{"compound": "Pt-Pd-Zn compound Pt4Pd4Zn", "space_group": "I4/mmm", "system": "(110) facet, thickness t = 11.6 Å", "method": "DFT-PBEsol", "surface energy σ [J m⁻²]": 1.95}
{"compound": "Ta2Ge", "space_group": "Pnma", "system": "(100) surface, 6.8 Å film", "method": "DFT-r2SCAN", "surface energy σ [J m⁻²]": 3.02}
{"compound": "scandium iron telluride (Sc4FeTe)", "space_group": "C2/c", "system": "(001) facet, thickness t = 5.1 Å", "method": "DFT-r2SCAN", "surface energy σ [J m⁻²]": 1.14}
{"compound": "Hf-Sn compound Hf8Sn", "space_group": "I4/mmm", "system": "(101) facet, thickness t = 7.8 Å", "method": "SCAN+rVV10", "remark": "doubtful: it includes the strain energy of another functional's geometry", "surface energy σ [J m⁻²]": 2.20}
{"compound": "Pt-Pd-Cu compound Pt5PdCu6", "space_group": "P2/m", "system": "(001) facet, thickness t = 19.5 Å", "method": "HSE12s", "remark": "doubtful: it includes the strain energy of another functional's geometry", "surface energy σ [J m⁻²]": 1.40}
{"compound": "(11-20)-oriented Hf2Ta2CN3 surface", "space_group": "P-3m1", "system": "thickness t = 4.6 Å", "method": "AM05", "remark": "doubtful: it includes the strain energy of another functional's geometry", "surface energy σ [J m⁻²]": 3.07}
{"compound": "calcium bismuth oxide (CaBi2O4)", "space_group": "Fdd2", "system": "(010) facet, thickness t = 6.0 Å", "method": "DFT (LDA)", "surface energy σ [J m⁻²]": 0.64}
{"compound": "Mg2Zn3S5", "space_group": "Imm2", "system": "(100) surface, 3.9 Å film", "method": "DFT-PBEsol", "surface energy σ [J m⁻²]": 0.47}
{"compound": "Ba-Ag compound Ba2Ag", "space_group": "P-3m1", "system": "(10-10) facet, thickness t = 8.2 Å", "method": "DFT-PBEsol", "surface energy σ [J m⁻²]": 0.44}
{"compound": "Sc4Ru3Si", "space_group": "P4/mmm", "system": "(110) surface, 4.6 Å film", "method": "DFT-r2SCAN", "surface energy σ [J m⁻²]": 1.84}
{"compound": "Hf4RhCu", "space_group": "P4/mmm", "system": "(110) surface, 9.0 Å film", "method": "BEEF-vdW", "remark": "doubtful: it includes the strain energy of another functional's geometry", "surface energy σ [J m⁻²]": 1.96}
{"compound": "NaSrAs", "space_group": "F-43m", "system": "(110) surface, 10.1 Å film", "method": "SOGGA", "surface energy σ [J m⁻²]": 0.57}
{"compound": "palladium telluride (Pd4Te)", "space_group": "P-421c", "system": "(110) facet, thickness t = 7.6 Å", "method": "DFT-r2SCAN", "surface energy σ [J m⁻²]": 1.19}
{"compound": "KTaO3", "space_group": "C2/c", "system": "(110) surface, 7.8 Å film", "method": "DFT-HSE06", "surface energy σ [J m⁻²]": 0.46}
{"compound": "Cs2MnSnTe4", "space_group": "Fddd", "system": "(001) surface, 12.7 Å film", "method": "DFT-PBEsol", "surface energy σ [J m⁻²]": 0.11}
{"compound": "Y-Ru-Co compound Y2RuCo", "space_group": "Fm-3m", "system": "(110) facet, thickness t = 7.1 Å", "method": "SevenNet-l3i5 (machine-learned potential)", "surface energy σ [J m⁻²]": 0.93}
{"compound": "niobium platinum silicide (NbPtSi)", "space_group": "Pnma", "system": "(010) facet, thickness t = 3.8 Å", "method": "DFT-PBEsol", "surface energy σ [J m⁻²]": 2.48}
{"compound": "Rh-Pt compound Rh2Pt", "space_group": "Pnma", "system": "(100) facet, thickness t = 10.8 Å", "method": "DFT-r2SCAN", "surface energy σ [J m⁻²]": 2.43}
{"compound": "(010)-oriented Sr2ZnPBi surface", "space_group": "P21/m", "system": "thickness t = 8.9 Å", "method": "PBEsol+D3(BJ)", "remark": "doubtful: it includes the strain energy of another functional's geometry", "surface energy σ [J m⁻²]": 0.99}
{"compound": "MgZn2Se3", "space_group": "I-4m2", "system": "(100) surface, 6.1 Å film", "method": "DFT-r2SCAN", "surface energy σ [J m⁻²]": 0.49}
{"compound": "Li-Ni-In compound Li2NiIn", "space_group": "F-43m", "system": "(110) facet, thickness t = 10.8 Å", "method": "WC", "remark": "doubtful: it includes the strain energy of another functional's geometry", "surface energy σ [J m⁻²]": 0.98}
{"compound": "Pd3Cu7", "space_group": "C2/m", "system": "(100) surface, 19.3 Å film", "method": "r2SCAN+SOC", "remark": "doubtful: it includes the strain energy of another functional's geometry", "surface energy σ [J m⁻²]": 1.79}
{"compound": "Y-Zn-Al compound Y2ZnAl", "space_group": "P4/mmm", "system": "(110) facet, thickness t = 5.0 Å", "method": "DFT-HSE06", "remark": "doubtful: it includes the strain energy of another functional's geometry", "surface energy σ [J m⁻²]": 1.20}
{"compound": "cesium beryllium fluoride (CsBeF3)", "space_group": "P212121", "system": "(100) facet, thickness t = 9.6 Å", "method": "DFT-PBEsol", "surface energy σ [J m⁻²]": 0.27}
{"compound": "Hf2Mo3Si4", "space_group": "P21/c", "system": "(010) surface, 10.0 Å film", "method": "DFT-r2SCAN", "surface energy σ [J m⁻²]": 2.37}
{"compound": "scandium carbide (Sc2C)", "space_group": "P-3m1", "system": "(11-20) facet, thickness t = 6.6 Å", "method": "DFT-r2SCAN", "surface energy σ [J m⁻²]": 1.64}
{"compound": "(010)-oriented LaAsS surface", "space_group": "Pnma", "system": "thickness t = 7.9 Å", "method": "DFT-r2SCAN", "surface energy σ [J m⁻²]": 0.93}
{"compound": "AuSn2Bi", "space_group": "R-3m", "system": "(11-20) surface, 6.4 Å film", "method": "DFT-PBEsol", "surface energy σ [J m⁻²]": 0.61}
{"compound": "(100)-oriented Ti2W2CN surface", "space_group": "I-4m2", "system": "thickness t = 6.3 Å", "method": "PET-OMAD-S (machine-learned potential)", "surface energy σ [J m⁻²]": 2.27}
{"compound": "Pt-Ag compound Pt4Ag", "space_group": "C2/m", "system": "(100) facet, thickness t = 12.2 Å", "method": "EAM (force field)", "surface energy σ [J m⁻²]": 2.17}
{"compound": "tantalum titanium carbide (TaTi2C3)", "space_group": "P-3m1", "system": "(10-10) facet, thickness t = 10.7 Å", "method": "r2SCAN+SOC", "remark": "doubtful: it includes the strain energy of another functional's geometry", "surface energy σ [J m⁻²]": 3.93}
{"compound": "Sc-Ru-Zn compound Sc2RuZn4", "space_group": "P4/nmm", "system": "(100) facet, thickness t = 16.7 Å", "method": "PET-OMat-S (machine-learned potential)", "surface energy σ [J m⁻²]": 1.30}